Pd2Si in P-62m, free-standing 0.55 nm thick (0001) film, 3 atomic layers, both faces Pd/Si-terminated and cut 1.75 Å above the next Pd/Si layer, 300 K, current along [11-20] / r²SCAN (remark: not checked against measurements) / ballistic electrical conductance per unit width with a rigid -0.2 eV shift of the Fermi level 2.76 G₀/nm / ballistic electrical conductance per unit width with a rigid -0.1 eV shift of the Fermi level 3.54 G₀/nm / ballistic electrical conductance per unit width with a rigid +0.1 eV shift of the Fermi level 6.65 G₀/nm / ballistic electrical conductance per unit width with a rigid +0.2 eV shift of the Fermi level 6.42 G₀/nm
bare W(110), reaction Hf(NMe2)4 → Hf(NMe2)3* + NMe2* (Hf(NMe2)4 = tetrakis(dimethylamido)hafnium) at a full inhibitor layer of p-toluidine (bound by toluidine → C7H8N* + ½ H2; 2.0 per nm²), 1.48 nm² cell / r²SCAN+rVV10 (remark: not checked against measurements; an unconfirmed saddle; the inhibitors move aside, over an unknown barrier) / apparent barrier (transition state vs. separated reactants) 1.30 eV / activation barrier from the adsorbed state 2.28 eV / shift of the transition-state energy by the inhibitor, inhibited less uninhibited surface, each at its best site 4.88 eV